When Ag₈Ni in I4/mmm is calculated with DFT (PBEsol), the density of states within about 0.2 eV of the Fermi level is 0.335 states/eV per atom.
When Li2CdGeSe2Te2 in Fmm2 (-1% biaxial strain in the (010) plane) is calculated with SCAN, the calculated smallest direct gap is 0.881 eV.
When C₂Eu in I4/mmm ((001) in-plane biaxial strain of +2%) is calculated with PET-OMat-S (machine-learned potential), the lowest optical phonon at the zone centre (negative if imaginary) is 204.7 cm⁻¹.
When In4PbS3 in I4/mmm is calculated with r2SCAN meta-GGA, the energy of formation is -0.41 eV/atom.